Formula	Space group	System	Method	Remark	Result
bare rutile TiO2(110)	-	top Ti atom (originally bonded to 5 O) carrying 1 Me2amd (the surface has 1 H on its O atoms; Me2amd = N,N'-dimethylacetamidinate), 1.15 nm² cell	r2SCAN+rVV10	sensitive to the slab's thickness	Bader charge of the Ti atom 2.34 e; total Bader charge of the ligands -0.39 e; outward displacement of the Ti atom 0.24 Å; length of the Ti atom's shortest bond to the surface 1.93 Å; number of the Ti atom's remaining bonds to the surface 5
α-GeTe	R3m	interstitial Ti	r2SCAN+rVV10	this charge state isn't settled	Bader charge of the Ti atom (defect charge +2) 1.27 e; Bader charge of the Ti atom (defect charge +1) 1.26 e
corundum-type Ga₂O₃	-	titanium atom occupying a gallium lattice site	r2SCAN	-	Bader charge of the Ti atom (defect charge +1) 2.35 e
A-type La₂O₃	-	titanium atom occupying a lanthanum lattice site	r2SCAN	this charge state isn't settled	Bader charge of the Ti atom (defect charge -1) 1.53 e
cubic O₃Sc₂	Ia3̄, #206	titanium atom occupying a scandium lattice site, Wyckoff 8a site, 6-fold coordinated by O, mean neighbour distance 2.12 Å	r2SCAN	-	Bader charge of the Ti atom (defect charge +1) 2.36 e; Bader charge of the Ti atom (defect charge 0) 2.03 e; Bader charge of the Ti atom (defect charge -1) 1.70 e
YAG (Y3Al5O12)	Ia-3d	interstitial Ti	r2SCAN	this charge state isn't settled	Bader charge of the Ti atom (defect charge -2) 1.27 e
AlSb	-	titanium interstitial defect	r2SCAN+rVV10	-	Bader charge of the Ti atom (defect charge +2) 1.11 e; Bader charge of the Ti atom (defect charge +1) 0.93 e; Bader charge of the Ti atom (defect charge 0) 0.83 e
orthorhombic N₅Ta₃	-	titanium atom occupying a tantalum lattice site, substitutional on Wyckoff letter c (multiplicity 4), nitrogen coordination number 6, mean neighbour distance 2.08 Å	r2SCAN	-	Bader charge of the Ti atom (defect charge +3) 2.07 e; Bader charge of the Ti atom (defect charge -1) 2.15 e
ferroelectric LiNbO3	R3c	interstitial Ti	r2SCAN	the guest may have taken a host atom's site; this charge state isn't settled	Bader charge of the Ti atom (defect charge +4) 2.35 e
B4C	Cm	interstitial Ti	r2SCAN	this charge state isn't settled	Bader charge of the Ti atom (defect charge 0) 1.43 e
bromellite (BeO)	-	titanium atom occupying a beryllium lattice site	r2SCAN	may be far off, from a poor partition	Bader charge of the Ti atom (defect charge +2) 2.26 e; Bader charge of the Ti atom (defect charge +1) 1.93 e; Bader charge of the Ti atom (defect charge 0) 1.49 e; Bader charge of the Ti atom (defect charge -1) 1.03 e; Bader charge of the Ti atom (defect charge -4) -1.32 e
tetragonal HfO₂	-	titanium interstitial defect	r2SCAN	-	Bader charge of the Ti atom (defect charge +4) 2.27 e; Bader charge of the Ti atom (defect charge +3) 1.94 e; Bader charge of the Ti atom (defect charge +2) 1.60 e; Bader charge of the Ti atom (defect charge +1) 1.37 e; Bader charge of the Ti atom (defect charge 0) 1.16 e